HSE run on bixbyite indium oxide, O-H pair (O_i–H_i), net spin 1 μB at charge +2 and 0 μB at charge +1, in a metastable form at charge +2 (remark: the pair isn't bound at some charges; the host also self-traps holes; from an extrapolated curve; such barriers missed their lab check, and real ones can be far lower) finished: classical h⁺ capture barrier (CCD curve crossing, q_initial = +1) = 0.25 eV, non-radiative hole-capture barrier by Marcus theory, starting from charge state +1 = 0.25 eV
HSE run on ordered Hf0.5Zr0.5O2 [#7], vacancy-Sc pair (Va_O–Sc_Hf), on the O site with 2 Hf + 2 Zr neighbours at a mean 2.19 Å, net spin 1 μB at charge -2 and 0 μB at charge -3, in a metastable form at charge -3 (remark: the pair isn't bound at some charges; such barriers missed their lab check, and real ones can be far lower) finished: classical electron trapping barrier from configuration-coordinate potential energy curves, defect charge -2 before capture = 0.13 eV, Marcus electron-capture barrier, q = -2 = 0.13 eV
r²SCAN run on polar orthorhombic hafnium oxide [#29], C-for-O substitution (C_O), on the O site with 4 Hf neighbours at a mean 2.18 Å, net spin 0 μB at charge +6 and 1 μB at charge +5, in a metastable form at charge +5 (remark: it has rearranged away from the named sites; one charge is never the lowest (negative U); an unsure charge correction; a lower structure may be missing; such barriers missed their lab check, and real ones can be far lower) finished: classical h⁺ capture barrier (CCD curve crossing, q_initial = +5) = 1.03 eV
DD-r2SCAN run on zircon-type hafnium silicate, Fe-for-Hf substitution (Fe_Hf), net spin 6 μB at charge 0 and 5 μB at charge -1 (remark: the spin is unsure; from an extrapolated curve; such barriers missed their lab check, and real ones can be far lower) finished: classical h⁺ capture barrier (CCD curve crossing, q_initial = -1) = 0.00 eV, non-radiative hole-capture barrier by Marcus theory, starting from charge state -1 = 0.00 eV